First-principles data

formula  space group  system  method  remark  true shear stress (at 35% shear strain) [GPa]
ruthenium silicide (RuSi)  No. 221  under a constant hydrostatic pressure of 4 GPa, in shear on (110) along [001], other stresses relaxed, stress and strain counted from the hydrostatic state  DFT-r2SCAN  past the first instability in r2SCAN  18.2